Computed values

Formula, Space group, System, Functional, Remark, Result
amorphous oxide with a metal composition of In:Ga:Zn = 3:1:1, -, "Zn atom (bonded to 4 O at 1.88 to 2.11 Å), defect-free, melt-quenched sample 2", DFT (r2SCAN), such values missed their lab check; a learned potential made the glass, ⁶⁷Zn NQCC (C_Q) 25.1 MHz; EFG tensor asymmetry 0.60
gas-phase reaction SiMe(NMe2)3 + H2O → SiMe(NMe2)2(OH) + HNMe2, -, -, transition-state theory on r²SCAN-D4//PBE0-D3(BJ), not checked against measurements; the barrier from the reactants' complex may be much higher, log10 of the effective first-order rate constant in s⁻¹ for 100 Pa of coreactant at 200 °C -7.7; log10 of the effective first-order rate constant in s⁻¹ for 100 Pa of coreactant at 300 °C -6.0; log10 of the effective first-order rate constant in s⁻¹ for 100 Pa of coreactant at 400 °C -4.8
2H-WSe2, -, H_Se, r²SCAN+rVV10, this charge state isn't settled, "shortest H–W bond length, q = -1 1.82 Å; hydrogen displacement from the lattice site in the -1 charge state 0.83 Å"
amorphous In-Zn-O with In:Zn = 1:3, -, "O atom (neighbours Zn at 1.92 Å (which has 4 O), Zn at 1.94 Å (4 O), In at 2.05 Å (3 O); 2.83 Å from the defect) at an O vacancy (charge +1; the missing O was bonded to 2 In and 2 Zn; nearest metals In at 1.8 Å, In at 2.3 Å, Zn at 2.5 Å, Zn at 2.9 Å and Zn at 2.9 Å)", DFT (r2SCAN), a learned potential made the glass; it may ionize in a larger cell; this form is never the stable one in HSE06, s-orbital spin population in the atom's PAW sphere 0.008 electrons; p component of the local spin magnetization in the PAW sphere 0.096 electrons
antipolar orthorhombic (Pbca) HfO2 with Ba on 3.12% of the cation sites and compensating vacancies on 1.56% of the O sites, -, "clamped to the polar phase's (111) plane at -3% biaxial strain, in its own lowest orientation, one quasi-random Hf31BaO63 cell", DFT (r2SCAN), not checked against measurements, shortest axis of the pseudocubic unit cell 4.964 Å; length of the middle pseudocubic axis 5.048 Å; longest pseudocubic lattice constant 5.196 Å
H_i in a-Ga-Zn-O (Ga:Zn = 2:1), -, "site-averaged, E_F at the CBM, relative to ½H2", DFT (r2SCAN), a learned potential made the glass; not checked against measurements, formation energy at charge +1 -0.31 eV; formation energy at charge -1 0.49 eV; q = -1 formation energy (hydride-only data for q = -1) 0.69 eV
polar orthorhombic (Pca21) HfO2 with Sm on 18.8% of the cation sites and compensating vacancies on 4.69% of the O sites, -, "stress-free, one quasi-random Hf26Sm6O61 cell", HSE06 on r²SCAN+rVV10 geometries, not checked against measurements; the polar phase is strongly distorted; 4f levels left out, calculated energy gap (counting any defect levels) 5.4 eV
"H-terminated Si(111) surface, one H atop each top Si atom, after Cl substitution of 5.2 H nm⁻²", -, "removal of one surface atom as SiCl(g), 1.15 nm² supercell", r²SCAN+rVV10, not checked against measurements; an upper bound, "E_removal (easiest site found, any ligands from the surface) 6.33 eV"
an isolated pair of neutral N and Kr atoms, -, "lowest electronic state found, classical scattering by the repulsive part of the potential, by centre-of-mass energy", scalar-relativistic Hartree-Fock, not checked against measurements, transport cross-section σ_tr at E = 100 eV 2.64 Å²; transport cross-section σ_tr at E = 300 eV 1.52 Å²; transport cross-section σ_tr at E = 1000 eV 0.690 Å²; transport cross-section σ_tr at E = 3000 eV 0.301 Å²
gaseous ReI, -, -, r²SCAN-D4//PBE0-D3(BJ), a ground state's spin is unsure, energy of the quintet relative to the septet 45.9 kJ/mol
"aqueous cleavage of the Si-C bond of Si(OH)3-CH2NH2 (a cluster model of a low-k film, as made or after a plasma) by acid hydrolysis with H3O⁺", -, "microsolvated by 3 extra waters, 1 mol/L etchant, associative route", LC-ωPBE-D3(BJ)/SMD//B3LYP-D4, this method missed its lab check, "reactant-complex free energy at 25 °C, referenced to the free reactants -39.8 kJ/mol; ΔG of TS1 for Si-O bond formation at 25 °C with respect to the separate reactants 0.4 kJ/mol; G(adduct intermediate) − G(separated reactants) at 25 °C -1.4 kJ/mol; Gibbs free energy of TS2 (Si–C bond cleavage with 2 H transfers) relative to the separated reactants at 25 °C 127.2 kJ/mol; product-complex free energy at 25 °C, referenced to the free reactants -146.1 kJ/mol"
amorphous oxide with a metal composition of In:Ga:Zn = 2:1:1, -, "O atom (bonded to 4 In; 2.63 Å from the defect) at an O vacancy holding one H (charge +1; as H on metal; the missing O was bonded to 3 In and 1 Zn; nearest metals In at 1.9 Å, In at 2.2 Å, In at 2.3 Å, Ga at 3.5 Å and Zn at 3.5 Å)", LAK on r²SCAN geometries, such values missed their lab check; a learned potential made the glass; includes a lasting rearrangement of the glass, C_Q(¹⁷O) 3.80 MHz
the reaction SiI2CH3* → SiICH3* + I* on Si-terminated PtSi(011) (axes b < a < c), -, -, harmonic transition-state theory on r²SCAN+rVV10//rev-vdW-DF2, "the same calculation in rev-vdW-DF2 missed its lab check on barriers; no saddle, as the path falls straight to the products", "log10 k_fwd (s⁻¹) at 200 °C 9.9; log10 k_fwd (s⁻¹) at 300 °C 10.3; log10 k_fwd (s⁻¹) at 400 °C 10.6; 300 °C reverse rate constant per site at unit coverages, log10(k/s⁻¹) 5.8"
uncovered (0001) face of cobalt, -, "O atom (in C5MoO5; bonded to C and Mo) of reacted Mo(CO)6 (split into C5MoO5 (on Co) and CO (on Co)), surface coverage 1.19 nm⁻²", PBEsol ΔSCF on r²SCAN+rVV10 geometries, not checked against measurements; other products may be lower, O 1s XPS chemical shift (work function of the adsorbate-free surface added) from O bound to C in gas-phase molybdenum hexacarbonyl -3.52 eV
gas-phase reaction SnMe2(OH)2 → SnMe(OH)2 + Me, -, -, CCSD(T)//PBE0-D3(BJ), -, bond dissociation energy at 298 K (as an enthalpy) 288.9 kJ/mol
4H-SiC, -, "B_Si–B_Si complex, ground-state configuration in each charge state", DD-r²SCAN, the pair may not be bound; not checked against measurements, double acceptor level (-/2-) above E_v 1.35 eV; pressure coefficient of ε(-1/-2) − E_V -11 meV/GPa; pressure coefficient of E_C − ε(-1/-2) 14 meV/GPa
wurtzite GaN, P63mc, "interstitial Ni, charge +2, spin 1, about C3v symmetry, nucleus: Ni with 6 N at 2.08 to 2.33 Å and 6 Ga at 2.29 to 2.63 Å, part of the defect and with the most spin", DD-PBE0 on HSE06 geometries, -, net spin within the atom's Voronoi cell 1.464 electrons
gas-phase reaction Ir(acac)(CO)2 + H2 → IrH(CO)2 + Hacac, -, acac: acetylacetonato, PBE0-D3(BJ), -, magnitude of the imaginary frequency at the transition state 265 1/cm; transition-state H-H bond length (bond being broken) 0.856 Å; Ir···O separation in the TS structure for the bond undergoing scission 2.784 Å; TS O-H bond distance (bond being made) 1.666 Å; TS Ir-H bond distance (bond being made) 1.792 Å
the gas-phase dissociation SnH2(C2H4) → SnH2 + C2H4, -, -, r²SCAN-D4//ωB97X-D3(BJ), not checked against measurements, "bond strength (BDE, 0 K) 0.68 eV"
gas-phase reaction BH2N(C(CH3)(NCH(CH3)2))(CH(CH3)2) → CH3CH(CH3)NC(CH3)NC(CH3)CH3 + BH3, -, -, transition-state theory on ωB97M(2)//PBE0-D3(BJ) with Lindemann falloff, the same calculation in ωB97M-V missed its lab check on main-group rates; the saddle lies below the separated products, "lg(k_upper / s⁻¹) at 300 °C, 100 Pa of N2 -3.0"
reaction Al(acac)(CH3)* → Al(acac)* + CH3* on Al-terminated RuAl(100), -, acac: acetylacetonate, RPBE//rev-vdW-DF2, this method puts whole depositions too far uphill, "reaction energy E_rxn, non-interacting separate adsorbates 0.78 eV"
"(Y, P) co-doped rutile TiO2 with 1 Y and 1 P on Ti sites in 8 formula units", -, "most stable of the configurations tested, unstressed, P1 space group", HSE06 on r²SCAN+rVV10 geometries, not checked against measurements, calculated energy gap 3.9 eV
non-crystalline SiO2 with 4.1 surface OH groups per square nanometer, -, "reaction Hthd → thd* + H* (by O-H scission, opening one of the surface's Si-O bonds; Hthd = 2,2,6,6-tetramethyl-3,5-heptanedione (enol)), 1.45 nm² slab cell, gas phase at 10 Pa", transition-state theory on optB88-vdW//r²SCAN+rVV10, r2SCAN+rVV10 missed its lab check on sticking probabilities; one patch of a glass that a learned potential made; the slab has a lower form; with estimated vibrations, "log10 k_fwd (k_fwd in s⁻¹, adsorbed reactant) at 250 °C -1.4"
gas-phase EI fragmentation MoF2 + e⁻ → [MoF]⁺ + F + 2e⁻, -, -, ωB97M-V//ωB97X-D3(BJ), not checked against measurements, thermodynamic energy threshold E_thr at 0 K 13.12 eV